Simulation summary

gaseous WF2Cl3⁻, triplet, anion of: trichlorodifluorotungsten
functional: r2SCAN-D4//ωB97X-D3(BJ)
remark: the singlet is spin-contaminated, so the true gap is probably about twice this
E(singlet) − E(triplet): 0.29 eV

gaseous ReOCl2⁺, triplet, cation of: dichlorooxorhenium
functional: ωB97M-V//ωB97X-D3(BJ)
remark: the singlet is spin-contaminated, so the true gap may differ much; a ground state's spin is unsure
E(singlet) − E(triplet): 0.03 eV